First-principles data

Within ωB97M-V//r2SCAN+rVV10, C₂H₂/hydroxylated α-Al₂O₃(0001), bridging OH density 15.3 nm⁻² (coverage 0.73 × 10¹⁴ cm⁻², molecular state) (remark: not checked against measurements) is found to have an adsorption energy E_ads (negative = exothermic) of -0.35 eV.

AlEt3 adsorbed on α-cristobalite SiO2(101) with 4.9 Si-CH3 per nm² (coverage 0.61 × 10¹⁴ cm⁻², molecular state) was studied in ωB97M-V//r2SCAN+rVV10 (remark: not checked against measurements; counts from the monomer, though the vapour can be largely dimers), where its adsorption energy E_ads (negative = exothermic) equals -0.66 eV.

AlCl₃ adsorbed on the clean β-Si₃N₄(0001) surface (coverage 0.67 × 10¹⁴ cm⁻², molecular state) was studied in RPBE-D3//r2SCAN+rVV10 (remark: not checked against measurements; counts from the monomer, though the vapour can be largely dimers; the surface is metastable, as it has a lower form; at best metastable, as a reacted form is lower in r2SCAN+rVV10), where its adsorption energy E_ads (negative = exothermic) equals -3.63 eV.

Within ωB97M-V//r2SCAN+rVV10, HCl adsorbed on hydroxylated monoclinic HfO2(001), with 7.6 bridging OH per nm² (coverage 0.95 per nm², intact) (remark: not checked against measurements; at best metastable, as a reacted form is lower in r2SCAN+rVV10) is found to have an adsorption energy E_ads (negative = exothermic) of -0.31 eV.

BCl₃ adsorbed on Si(100)-(2×1) with one OH and one H per dimer, all OH on the same side of the row (coverage 0.85 × 10¹⁴ cm⁻², molecular state) was studied in r2SCAN+rVV10 (remark: not checked against measurements; at best metastable, as a reacted form is lower in r2SCAN+rVV10), where its adsorption energy E_ads (negative = exothermic) equals -1.06 eV.

H₂O₂ on Mo(110) with one threefold-hollow O per two surface Mo atoms in a (2×1) arrangement (coverage 0.89 × 10¹⁴ cm⁻², molecular state) was studied in r2SCAN+rVV10 (remark: not checked against measurements; at best metastable, as a reacted form is lower in r2SCAN+rVV10), where its adsorption energy E_ads (negative = exothermic) equals -0.97 eV.

adsorbed NH₃ on Ru(0001) (cyclopentadienyl precoverage 1.9 nm⁻²) (surface cell area 1.59 nm²) was studied in RPBE//rev-vdW-DF2 (remark: the same calculation in rev-vdW-DF2 missed its lab check on clean surfaces), where its E_ads (negative if bound) equals -0.20 eV.